crystal & symmetry & case & functional & remark & result \\
\hline
OH-terminated α-cristobalite SiO$_{2}$(101) bearing 4.9 single Si–OH groups per square nanometer & - & C atom (in C7H9Mn; bonded to 3 H and C) of the adsorbed product of the step O-H* + Mn(EtCp)2 → O-Mn(EtCp)* + EtCpH, adsorbate coverage of 0.61 per nm² & r2SCAN ΔSCF on r2SCAN+rVV10 geometries & its lab check passed, but had no case like this; the product may have lower forms & BE(C 1s) relative to E$_{vac}$ of the surface prior to adsorption (single-line experimental calibration) 289.81 eV \\
Al$_{3}$InAs$_{4}$ & P-43m & As-site Br, chemically ordered alloy & r2SCAN with HSE06 band edges & - & highest stable defect charge state 2 e; lowest stable charge state 0.00 e \\
gas-phase reaction HfF$_{3}$I + HI → HfF$_{2}$I$_{2}$ + HF & - & - & CCSD(T)//ωB97X-D3(BJ) & the same calculation in ωB97M-V missed its lab check on activation energies; the saddle lies below the separated products; its basis overbinds saddles with such heavy atoms, so the barrier is probably too low & ΔH‡ (298 K, singlet path, vs. separated reactants) 30.7 kJ/mol \\
an extra O atom in amorphous Cu50Zr50 & - & in one cell, at the most stable site, with nearby atoms Zr 2.26, Zr 2.26, Zr 2.30, Zr 2.34, Zr 2.37, Zr 2.40 Å away, without zero-point energy & PBEsol on rescaled r2SCAN geometries & not checked against measurements; a site's energy may be too low, if the glass itself settled; a most stable site has a host atom moved to another place, and a lower one may have been missed; a learned potential made the glass & absorption energy per atom at the most stable site relative to triplet-state O$_{2}$ gas -5.69 eV \\
Si (silicon) & - & substitutional Au next to substitutional Sn, charge +1, spin 1, about C3v symmetry, nucleus: Si with 4 Si at 2.35 to 2.36 Å, 7.72 Å from the atom with the most spin, mean of 6 alike & r2SCAN on HSE06 geometries & the ground state is unsure & atomic spin population (Voronoi partitioning) 0.015 electrons \\
the gas-phase reaction [AlMe2(SMe)]2 → 2 AlMe2(SMe) & - & - & a collision-limit estimate on r2SCAN-D4//PBE0-D3(BJ) & not checked against measurements & upper limit of log10 k∞ (k∞ in s⁻¹) at 200 °C 1.0; upper limit of log10 k∞ (k∞ in s⁻¹) at 300 °C 4.4; upper limit of log10 k∞ (k∞ in s⁻¹) at 400 °C 6.7 \\
lone zirconium atom on a free-standing one-layer 1T-HfS$_{2}$ membrane with one missing S atom in the top face & - & - & HSE06+rVV10 on r2SCAN+rVV10 geometries & the same calculation in r2SCAN+rVV10 missed its lab check; a site away from the opening is lower & binding energy at the most stable site, relative to the free atom (positive = bound) 5.78 eV; relative energy of the deepest site (zero: adatom on pristine sheet) -0.77 eV \\
InGaZnO$_{4}$ (IGZO) & P2/m & Ga-site Re, Ga and Zn ordered in rows, charge +1, spin 3/2, about C1 symmetry, nucleus: Ga with 5 O at 1.85 to 2.21 Å, 3.5 Å from the atom with the most spin & HSE06 & - & nuclear quadrupole coupling constant (NQCC) of gallium-69 13.6 MHz; asymmetry parameter η 0.50; atomic spin population (Voronoi partitioning) 0.018 electrons; integrated s spin density inside the atomic PAW sphere 0.011 electrons; local p-channel spin population (PAW-sphere projection) 0.010 electrons; d contribution to the site's PAW-sphere spin magnetisation 0.002 electrons \\
reaction Cu(hfac)(vtms)* + H* → Cu(vtms)* + Hhfac* on Al-terminated θ-CuAl2(001) precovered with 13.7 H per nm² & - & 1.83 nm² cell, Hhfac: hexafluoroacetylacetone (enol), hfac: hexafluoroacetylacetonate, vtms: vinyltrimethylsilane, SiC5H12 & rev-vdW-DF2 & this method missed its lab check on clean surfaces' barriers; the surface itself rearranges; the layer rearranges into a higher form than its reference, and a lower one may exist; may include a further rebuilding of the surface; it binds differently on the clean surface; the clean surface's cell may differ in width; the clean surface's value is doubtful & TS energy shift, covered minus clean surface, gas-referenced 1.80 eV \\
hydrolytic cleavage of the germanium–silicon bond of the SiGe model compound GeH(OH)$_{2}$-SiH$_{3}$ facilitated by aqueous NH$_{3}$ & - & 3 additional explicit H₂O, etchant at 1 mol L⁻¹, associative reaction path & ωB97M-V/C-PCM//B3LYP-D4 & this method missed its lab check; the change with temperature is unreliable; ωB97M-V's barriers for Ge and SiGe are far above those from measured etch rates & log10 of the per-bond transition state theory rate in s⁻¹ at 80 °C in 1 M etchant -6.5 \\
N diffusion into the Si/Ti-terminated TiSi(210) surface & - & axes b < c < a, 1.0 N atoms/nm², from its most stable site on the surface to that up to 2.15 Å deep & RPBE + harmonic transition-state theory on rescaled rev-vdW-DF2 geometries and vibrations & not checked against measurements; a lower route may have been missed & log₁₀[k(200 °C)/s⁻¹] -1.5; log₁₀[k(300 °C)/s⁻¹] 1.0; log₁₀[k(400 °C)/s⁻¹] 2.8 \\
InP (indium phosphide) & - & P-site S next to a missing P atom, charge +1, spin 1/2, about C1 symmetry, nucleus: S with 3 In at 2.58 to 2.61 Å, part of the defect, 6.27 Å from the atom with the most spin & PBEsol on HSE06 geometries & this charge is never the stable one & ³³S nuclear quadrupole coupling constant 7.44 MHz; atomic spin population (Voronoi partitioning) 0.021 electrons \\
wurtzite ZnO & P63mc & S on O's site next to a vacancy of Zn, charge 0, Cs symmetry & PBEsol at r2SCAN's lattice & - & S-O bond distance at the defect site 1.758 angstrom \\
bare bixbyite Y2O3(111) & - & etch step Br2(g) → Br (on 1 O) + Br (on 3 Y) (Br2 breaking its Br-Br bond), 1.94 nm² cell & HSE06-D3(BJ)//r2SCAN+rVV10 & - & theoretical band gap of the thin slab before the reaction step, including surface states 4.36 eV; vacuum-aligned HOMO level of the starting slab -6.38 eV; slab LUMO energy vs. vacuum before the reaction step -2.01 eV; theoretical HOMO–LUMO gap of the thin slab with the reaction products adsorbed, including surface states 3.10 eV \\
the transition state of the gas-phase protolysis BCl2I + HI → BClI2 + HCl & - & singlet path & ωB97X-D3(BJ) & - & absolute value of the imaginary frequency 948 cm-1; overall charge on the first reactant's atoms by Hirshfeld (stockholder) partitioning -0.15 e \\
dissociation of [Au(C$_{3}$H$_{3}$O$_{4}$)(OH)]⁻ into [Au(C$_{3}$H$_{2}$O$_{4}$)(OH)]²⁻ and H⁺ in water & - & ligand, in any protonation state: malonate & ωB97M-V/C-PCM//B3LYP-D4 with no outer waters and a literature proton hydration energy & the same calculation in ωB97M-V/SMD missed its lab check & acidity constant pK_a at 25 °C 11.7 \\
BPSG (Si$_{28}$B$_{6}$P$_{4}$O$_{75}$ model, Si:B:P = 14:3:2) & - & reaction P=O + HCl → P(Cl)-OH of one molecule with one P=O bond, at one 1.45 Å bond picked as typical, with the attacked P bonded to O at 1.45, O at 1.56, O at 1.56 and O at 1.58 Å, and the double bond's O to 1 P, with the molecule beside it, before it reacts & r2SCAN+rVV10 & the glass is a bond-switching model & atoms-in-molecules (AIM) charge on the P undergoing attack 3.77 e; Bader charge of the double-bond O -1.47 e; Bader charge of the molecule-derived Cl -0.36 e; Bader charge of the transferred hydrogen 0.35 e \\
cation-codoped polar orthorhombic ZrO$_{2}$ containing Mg (3.12% of cation sites) and Nb (6.25% of cation sites) & - & stress-free, one Zr$_{29}$Nb$_{2}$MgO$_{64}$ SQS, homogeneous ferroelectric reversal along the tetragonal-mediated path & PBEsol & not checked against measurements & polarization reversal barrier 35.6 meV per formula unit; energy offset of the reversed-polarization state from the starting state, without dopant migration -0.4 meV per formula unit; spontaneous polarisation along c, taken as half the switched charge 54.3 μC/cm² \\
indium gallium oxide (amorphous, 1 In per 1 Ga) & - & O atom (bonded to 3 In; 3.36 Å from the defect) at interstitial H (charge +1; as a hydroxyl; nearest metals Ga at 2.4 Å, Ga at 2.7 Å, In at 2.8 Å, In at 2.8 Å and In at 2.8 Å) & LAK on r2SCAN geometries & such values missed their lab check; a learned potential made the glass & nuclear quadrupole coupling constant C_Q of ¹⁷O 4.68 MHz \\
aqueous conversion of [Zr(C4H5NO4)(OH)2(H2O)2] (distorted pentagonal bipyramidal, singlet, ligand bound by 1 amine N and 2 carboxyl O) to [Zr(C4H5NO4)(OH)2(H2O)] (octahedral, singlet, ligand bound by 1 amine N and 2 carboxyl O) & - & balanced by liquid water; ligand, in any protonation state: L-aspartate & ωB97M-V/SMD//B3LYP-D4 with no outer waters & not checked against measurements & standard Gibbs free energy change at 25 °C -1.4 kJ/mol \\
Ge(111), with one H on each top Ge atom, after adsorbing 0.8 O per nm² & - & removal of one surface atom as Ge(g), 1.25 nm² cell & r2SCAN+rVV10 & not checked against measurements; an upper bound & minimum removal energy over the sites sampled, any ligands coming from the surface 6.00 eV \\
amorphous In-Ga-Zn-O (In:Ga:Zn = 4:1:1) & - & Ga atom (bonded to 4 O; 3.45 Å from the defect) at an O vacancy holding one H (charge -1; as H on metal; the missing O was bonded to 2 In, 1 Ga and 1 Zn; nearest metals Zn at 2.0 Å, In at 2.2 Å, In at 2.3 Å, Ga at 2.5 Å and Ga at 3.3 Å) & LAK on r2SCAN geometries & such values missed their lab check; a learned potential made the glass; it may ionize in a larger cell; metals trap two of the electrons, and in HSE06 such forms are almost never as stable as charge +1 & ⁷¹Ga quadrupolar coupling constant C_Q 13.8 MHz \\
cubic SrTiO3 (Pm-3m) with F on 4.17% of the O sites (2.1×10²¹ cm⁻³) & - & periodic array of neutral dopants, at the undoped r2SCAN lattice, no spin-orbit coupling & LAK on r2SCAN geometries & not checked against measurements; forms that distort the whole host were lower & Fermi level relative to the conduction band minimum 0.201 eV \\
gaseous W(NH2)2Br3 & - & - & ωB97X-D3(BJ) & - & molecular dipole moment 1.71 D \\